Ga-substituted Zn2SnO4 (P4122) (3.12% Zn-site substitution, [Ga] = 7.7×10²⁰ cm⁻³), periodic array of neutral dopants, site beside 6 O, at the undoped r2SCAN lattice, site symmetry 2
functional: r2SCAN
remark: not checked against measurements; another form is close in energy, and other methods may prefer it
strain along the c axis if the cell were allowed to relax: 0.132 %
lattice strain perpendicular to the c axis upon cell relaxation: 0.068 %
Δa/a per unit doping concentration: 1.16 Å³
computed strain-only band gap change ΔEg on doping: -0.012 eV